Calculated properties

r2SCAN predicts that CGeSi6 (space group No. 38) has a density of 2.972 g/cm³, a mean distance to the nearest neighbour of 2.147 Å, a lattice constant a of 3.667 Å, a lattice constant b of 7.398 Å, a lattice constant c of 10.43 Å and a mean distance from the C site to its 4 nearest neighbours of 2.070 Å. HSE06+D3(BJ) gives Ag2TeBr6 (space group No. 148) a mean electron effective mass of 1.81 m_e. r²SCAN+SOC gives Al2GaLa2Ge (space group No. 187) (+0.5% equibiaxial strain in (0001)) a density of states within about 0.2 eV of the Fermi level of 0.402 states/eV per atom. PBEsol gives FeInCaF6 (space group No. 149) an elastic Debye temperature of 220.8 K.